DFT results

When SnCd3Zn4O8 (Cm) is calculated with RPBE (remark: doubtful: it includes the strain energy of another functional's geometry), the ΔEf is -1.13 eV/atom.

We ran DFT-PBEsol on tetragonal TaSbO5 (#107) and found that its unit cell dimension a is 5.297 angstrom, its lattice constant c is 9.255 angstrom, its density ρ is 4.895 g cm⁻³ and its mean nearest-neighbour (NN) spacing is 1.902 angstrom.

When orthorhombic Zr3NbSi4 (#47) (fixed NbTi3Si4 cell) is calculated with DFT (LDA), the calculated band gap is 0.00 eV.

We ran DFT-PBE on rhombohedral MoTiN2 (#166) and found that its DOS within ~0.2 eV of EF is 0.559 states/eV per atom and its ⟨vF⟩ is 5.275 10⁵ m/s.

We ran DFT-PBEsol on trigonal ordered Cd0.25Zn0.75Te (#156) (remark: without LO-TO splitting) and found that its maximum zone-center phonon frequency (no LO-TO splitting) is 193 cm-1.

When tetragonal Sc2Ba3O6 (#139) is calculated with DFT-PBEsol, the cell volume per atom is 16.3 Å³ per atom.

We ran DFT-PBE on cubic MoZnSr2O6 ((110) plane strained biaxially by -3%, remaining dimensions unchanged) and found that its average in-plane stress (tensile positive) is -11.10 GPa.

When Al2PAs (P-4m2) (-2.4% biaxial strain in the (001) plane) is calculated with GLLB-SC, the calculated band gap is 1.98 eV.